DFT (PBEsol) gives a free-standing (0001) slab, 0.79 nm thick, of Co (P63/mmc) (4 atomic layers, with 9.6 H atoms/nm² adsorbed in an ordered layer on the top face) a maximum magnetic moment per atomic site of 1.71 Bohr magnetons, an algebraically smallest magnetic moment on any atom (largest moment defined as positive) of -0.02 Bohr magnetons and a summed site magnetic moments Σm_i per 9-atom cell of 12.86 Bohr magnetons.